Calculated properties

SnGeO4 in I41md by vdW-DF-cx (remark: doubtful: it includes the strain energy of another functional's geometry) -> energy of mixing from SnO2 and GeO2 in the P42/mnm structure 38.79 meV/atom